First-principles data

1. amorphous phase of In-Ga-Zn-O with 4:1:1 cation stoichiometry, O atom (bonded to 2 In and 1 Zn; 3.60 Å from the defect) at interstitial H (charge -1; as a hydroxyl; nearest metals In at 2.5 Å, In at 2.5 Å, Zn at 2.5 Å, In at 2.8 Å and In at 3.0 Å): r²SCAN (remark: such values missed their lab check; a learned potential made the glass; metals trap two of the electrons, and in HSE06 such forms are almost never as stable as charge +1; includes a lasting rearrangement of the glass; the sign means little, as η is near 1) NQCC C_Q for ¹⁷O -5.51 MHz, EFG tensor asymmetry 0.97
2. amorphous oxide of In and Zn in the atomic ratio 5:1, O atom (of a hydroxyl; neighbours In at 2.13 Å (which has 6 O), In at 2.29 Å (5 O), In at 2.36 Å (6 O); H at 0.968 Å; 0.97 Å from the defect) at interstitial H (charge +1; as a hydroxyl; nearest metals In at 2.5 Å, In at 2.6 Å, In at 2.7 Å, In at 2.8 Å and In at 3.2 Å): r²SCAN (remark: such values missed their lab check; a learned potential made the glass) NQCC C_Q for ¹⁷O -6.39 MHz, EFG tensor asymmetry 0.61
3. amorphous In-Ga-Zn oxide (In:Ga:Zn = 3:2:1), O atom (bonded to 3 In and 1 Ga at 1.96 to 2.32 Å), defect-free, quenched sample 4: LAK on r²SCAN geometries (remark: such values missed their lab check; a learned potential made the glass) NQCC C_Q for ¹⁷O 2.14 MHz
4. amorphous oxide of In and Ga in the atomic ratio 2:1, O atom (bonded to 1 In and 2 Ga; 3.00 Å from the defect) at interstitial H (charge +1; as a hydroxyl; nearest metals In at 2.6 Å, In at 2.8 Å, In at 2.8 Å, Ga at 3.3 Å and In at 3.6 Å): r²SCAN (remark: such values missed their lab check; a learned potential made the glass) NQCC C_Q for ¹⁷O 4.97 MHz, EFG tensor asymmetry 0.84
5. amorphous Ga2O3, O atom (bonded to 3 Ga; 1.70 Å from the defect) at interstitial H (charge +1; as a hydroxyl; nearest metals Ga at 2.4 Å, Ga at 2.4 Å, Ga at 2.5 Å, Ga at 2.5 Å and Ga at 2.6 Å): r²SCAN (remark: such values missed their lab check; a learned potential made the glass) NQCC C_Q for ¹⁷O 4.68 MHz, EFG tensor asymmetry 0.26
6. a-InGaZnO4 at a low density of 4.75 g/cm³, O atom (bonded to 2 In, 1 Ga and 1 Zn; 3.08 Å from the defect) at an O vacancy holding one H (charge -1; as H on metal; the missing O was bonded to 3 In; nearest metals In at 1.7 Å, In at 1.7 Å, In at 2.2 Å, Zn at 3.1 Å and Zn at 3.3 Å): r²SCAN (remark: such values missed their lab check; a learned potential made the glass; it may ionize in a larger cell; metals trap two of the electrons, and in HSE06 such forms are almost never as stable as charge +1; the sign means little, as η is near 1) NQCC C_Q for ¹⁷O -2.72 MHz, EFG tensor asymmetry 0.99
7. amorphous Ga-Zn oxide (Ga:Zn = 5:1), O atom (bonded to 2 Ga and 1 Zn at 1.82 to 1.91 Å), defect-free, quenched sample 5: LAK on r²SCAN geometries (remark: such values missed their lab check; a learned potential made the glass) NQCC C_Q for ¹⁷O 4.93 MHz
8. amorphous oxide of In and Zn in the atomic ratio 2:1, O atom (bonded to 4 In and 1 Zn; 3.71 Å from the defect) at interstitial H (charge -1; as a hydroxyl; nearest metals In at 2.6 Å, In at 2.8 Å, In at 2.8 Å, In at 2.8 Å and In at 3.2 Å): r²SCAN (remark: such values missed their lab check; a learned potential made the glass; it may ionize in a larger cell; metals trap two of the electrons, and in HSE06 such forms are almost never as stable as charge +1; includes a lasting rearrangement of the glass) NQCC C_Q for ¹⁷O 1.72 MHz, EFG tensor asymmetry 0.79
9. amorphous oxide of In and Ga in the atomic ratio 1:2, O atom (bonded to 2 In and 2 Ga; 3.95 Å from the defect) at an O vacancy (charge +2; the missing O was bonded to 2 In and 2 Ga; nearest metals Ga at 2.3 Å, In at 2.4 Å, Ga at 2.4 Å, In at 2.4 Å and Ga at 3.3 Å): LAK on r²SCAN geometries (remark: such values missed their lab check; a learned potential made the glass) NQCC C_Q for ¹⁷O -3.29 MHz
10. amorphous oxide of Ga and Zn in the atomic ratio 1:2, O atom (bonded to 3 Zn at 1.88 to 1.93 Å), pristine, quenched model 4: LAK on r²SCAN geometries (remark: such values missed their lab check; a learned potential made the glass) NQCC C_Q for ¹⁷O 4.64 MHz
11. amorphous In-Ga-Zn oxide (In:Ga:Zn = 1:2:1), O atom (bonded to 1 In and 2 Ga; 3.17 Å from the defect) at an O vacancy holding two H (charge +2; as one H on metal and a hydroxyl; the missing O was bonded to 1 In, 1 Ga and 1 Zn; nearest metals Zn at 1.9 Å, Ga at 2.1 Å, In at 2.9 Å, Ga at 3.3 Å and Ga at 3.3 Å): LAK on r²SCAN geometries (remark: such values missed their lab check; a learned potential made the glass) NQCC C_Q for ¹⁷O 6.42 MHz
12. amorphous phase of In-Ga-Zn-O with 2:3:1 cation stoichiometry, O atom (bonded to 2 Ga and 1 Zn at 1.84 to 2.01 Å), pristine, quenched model 3: LAK on r²SCAN geometries (remark: such values missed their lab check; a learned potential made the glass) NQCC C_Q for ¹⁷O 4.39 MHz